| Compound | Space group | Theory | Density [g/cm³] | Energy above competing phases [meV/atom] | Cohesive energy [eV/atom] | States at Fermi level [per eV per atom] |
|---|---|---|---|---|---|---|
| Lu3Ge2Si2 | Immm | r2SCAN | 8.77 | 42 | 5.00 | 0.27 |